First-principles data

PBEsol run on MgLa2FeSe6 in R-3 finished: ρ = 6.145 g/cm³, mean distance to the closest neighbouring atom = 2.538 angstrom, lattice constant a = 7.258 angstrom, unit cell dimension c = 14.78 angstrom, ⟨d⟩ from the Se site to its 2 NNs = 2.523 angstrom
PET-MAD-S 1.6 (machine-learned potential) run on SrAu2Te2 in P-3m1 (remark: doubtful: it includes the strain energy of another functional's geometry) finished: formation enthalpy = -0.76 eV/atom
MS0 run on CuPt-ordered Ga2PAs in R3m, +1% biaxial strain in the (0001) plane finished: average volume per atom = 21.9 Å^3/atom
GFN1-xTB (tight binding) run on B4P2AsSb in R3m finished: bulk modulus B = 151 GPa
rev-vdW-DF2 run on TaSe2H in R3m (remark: without LO-TO splitting) finished: highest optical phonon frequency at Γ = 1274 cm-1
PBEsol run on Ga2Al3O8 in C2/m finished: bulk modulus B = 181 GPa
HSE06 run on Ba3AlO in Pm-3m finished: bulk modulus B = 35 GPa
optB88-vdW run on LiPd2In in Fm-3m finished: DOS near E_F (about ±0.2 eV) = 0.418 states/eV per atom, mean carrier speed at the Fermi energy = 7.667 10⁵ m/s